cubic AuMgSb [F-43m] by HSEsol -> volume per atom 22.0 Å3/atom